First-principles data

NaCuMg2F8 (space group Cmmm) was studied in r2SCAN shifted to the HSE06 gap, where its threshold energy for direct absorption of 1 per micrometer equals 3.52 eV, its calculated blueshift of the absorption onset from the bandgap equals 0.14 eV, its threshold energy for direct absorption of 10 per micrometer equals 3.87 eV, its direct optical absorption coefficient α at λ = 589 nm equals 0.00 per μm and its ideal PCE at 0.5 μm absorber thickness (direct transitions only) equals 0.9 %.
Within r²SCAN, La2ScAu4Al3 (space group P-4m2) is found to have a mean net atomic charge of La from Bader analysis of 1.56 e, a mean net atomic charge of Sc from Bader analysis of 1.52 e, a mean net atomic charge of Au from Bader analysis of -2.25 e and a mean net atomic charge of Al from Bader analysis of 1.46 e.
Within r²SCAN, CeNi4B (space group P6/mmm) is found to have a log-log slope of magnetic moment versus volume of 19.3 and an inverse volume compressibility of 168 GPa.
NHS2O4F2 (space group P21) was studied in r2SCAN+rVV10, where its single-crystal elastic constant C11 equals 42.6 GPa, its single-crystal elastic constant C12 equals 10.5 GPa, its single-crystal elastic constant C13 equals 10.6 GPa, its single-crystal elastic constant C22 equals 18.4 GPa, its single-crystal elastic constant C23 equals 10.8 GPa and its single-crystal elastic constant C33 equals 18.3 GPa.
Within r²SCAN, SrZnOSe (space group Cmc21) is found to have an energy above hull (E_hull) of 21 meV atom⁻¹, a cohesive energy of the solid of 4.14 eV per atom and a crystal density of 4.90 g cm⁻³.
BaCa2Zn6 (space group P6/mmm) was studied in r²SCAN, where its main component V_zz of the EFG tensor at Ba equals -4.73 ×10²¹ V/m², its electric field gradient asymmetry η at the barium nucleus equals 0.00, its magnitude of the Ba quadrupole coupling constant equals 27.0 MHz, its highest nuclear quadrupole resonance frequency of barium equals 13.5 MHz, its main component V_zz of the EFG tensor at Ca equals -0.55 ×10²¹ V/m² and its electric field gradient asymmetry η at the calcium nucleus equals 0.00.
Within r2SCAN + SOC, SrZnSbI (space group R-3m) is found to have a band gap E_g including spin-orbit coupling (r2SCAN) of 0.00 eV.
Within r²SCAN, BaZn(BO3)F (space group P-6) is found to have a conduction-band density-of-states effective mass of 0.50 m_e, a 300 K effective density of conduction-band states N_C of 9e+18 cm⁻³, an energy offset of the second conduction band from the first of 2.36 eV, a m_h* of 2.6 m_e, a valence band DOS mass of 4.5 m_e and a valence band effective density of states N_v at room temperature of 2.4e+20 cm⁻³.
Sc2PdGa2 (space group C2/m) was studied in r²SCAN, where its Sc 3d partial density of states at the Fermi level per eV per Sc atom equals 0.72, its Pd 4d partial density of states at the Fermi level per eV per Pd atom equals 0.18, its Ga 4s partial density of states at the Fermi level per eV per Ga atom equals 0.021 and its Ga 4p partial density of states at the Fermi level per eV per Ga atom equals 0.40.
CsEuHgTe3 (space group Cmcm) was studied in r2SCAN+rVV10, where its formation energy per atom equals -1.1 eV per atom.
Within r2SCAN+U, hexagonal FeInO3 is found to have a G of 74.6 GPa, a Young's modulus of elasticity of 198 GPa, a transverse contraction ratio of 0.32, a crystal density of 6.14 g cm⁻³, an inverse volume compressibility of 187 GPa and a universal anisotropic index of 0.16.
Within r²SCAN, Hf2Rh4Pd2B (space group I4/mmm) is found to have an imaginary part of the dielectric constant due to interband transitions at 0.5 eV of 22, an imaginary part of the dielectric constant due to interband transitions at 0.75 eV of 26, an imaginary part of the dielectric constant due to interband transitions at 1 eV of 13, an imaginary part of the dielectric constant due to interband transitions at 1.25 eV of 13, an imaginary part of the dielectric constant due to interband transitions at 1.5 eV of 25 and an imaginary part of the dielectric constant due to interband transitions at 2 eV of 30.
Within r²SCAN, GdCrPoO6 (space group P-31c) is found to have an E(VB) − E(VB−1) in the spin channel of the valence-band maximum of 0.00 eV.
CsTbCdSe3 (space group Cmcm) was studied in r2SCAN+rVV10 (remark: 4f levels left out), where its calculated min. direct gap equals 2.64 eV. In experiments on it, the band gap is 2.6 eV (single crystal, (001) face).
Mg3TiIr4 (space group P4/mmm) was studied in r²SCAN, where its single-crystal elastic constant C11 equals 321 GPa, its single-crystal elastic constant C12 equals 103 GPa, its single-crystal elastic constant C13 equals 130 GPa, its single-crystal elastic constant C33 equals 266 GPa, its single-crystal elastic constant C44 equals 108 GPa and its single-crystal elastic constant C66 equals 82.0 GPa.
Within r²SCAN, Zr3Ir2PdZnGa2 (space group Amm2) is found to have an average Bader volume per Zr atom of 13.5 Å^3, an average Bader volume per Ir atom of 23.9 Å^3, an average Bader volume per Pd atom of 20.1 Å^3, an average Bader volume per Zn atom of 14.8 Å^3 and an average Bader volume per Ga atom of 15.6 Å^3.
LaPt4In (space group Cmmm) was studied in r²SCAN, where its number of 5d electrons per lanthanum atom in filled states equals 2.0, its normalized first moment of the occupied La 5d projected density of states about E_F equals -3.27 eV, its number of 4f electrons per lanthanum atom in filled states equals 0.2, its normalized first moment of the occupied La 4f projected density of states about E_F equals -2.31 eV, its number of 5d electrons per platinum atom in filled states equals 9.0 and its normalized first moment of the occupied Pt 5d projected density of states about E_F equals -3.27 eV.
Within r²SCAN, ScZrZnIn (space group Pmmm) is found to have a single-crystal elastic constant C11 of 128 GPa, a single-crystal elastic constant C12 of 74.8 GPa, a single-crystal elastic constant C13 of 71.2 GPa, a single-crystal elastic constant C22 of 144 GPa, a single-crystal elastic constant C23 of 45.5 GPa and a single-crystal elastic constant C33 of 136 GPa.
ordered Sr0.8Ca0.2O (space group I4/m) was studied in HSE06, where its calculated E_g equals 4.9 eV.
Within r²SCAN, ThAg5 (space group F-43m) is found to have a Drude plasma energy ħΩ_p of 3.88 eV, a square root of the mean-square Fermi velocity of 4.26 ×10⁵ m/s and a product of electrical resistivity ρ and carrier mean free path λ of 14.8 ×10⁻¹⁶ Ω m².
RbNiU2S4 (space group Cmcm) was studied in r²SCAN, where its number of 4p electrons per rubidium atom in filled states equals 6.0, its normalized first moment of the occupied Rb 4p projected density of states about E_F equals -11.70 eV, its number of 3d electrons per nickel atom in filled states equals 8.9, its normalized first moment of the occupied Ni 3d projected density of states about E_F equals -1.49 eV, its number of 6d electrons per uranium atom in filled states equals 2.4 and its number of 5f electrons per uranium atom in filled states equals 3.0.
Within r2SCAN+rVV10, C13H13ClO5 (space group C2) is found to have a conduction-band effective mass along c of 13 m_e.
Rb2NaIrO6 (space group Fm-3m) was studied in r2SCAN shifted to the HSE06 gap, where its long-wavelength refractive index equals 2.61, its electronic dielectric constant equals 6.83, its n at 589 nm equals 3.50, its threshold energy for direct absorption of 1 per micrometer equals 1.67 eV, its calculated blueshift of the absorption onset from the bandgap equals 0.33 eV and its threshold energy for direct absorption of 10 per micrometer equals 2.28 eV.
SrRh2SnP (space group P4/nmm) was studied in r²SCAN, where its Sr 4d partial density of states at the Fermi level per eV per Sr atom equals 0.44, its Rh 4d partial density of states at the Fermi level per eV per Rh atom equals 0.74, its Sn 5s partial density of states at the Fermi level per eV per Sn atom equals 0.036, its Sn 5p partial density of states at the Fermi level per eV per Sn atom equals 0.46 and its P 3p partial density of states at the Fermi level per eV per P atom equals 0.44.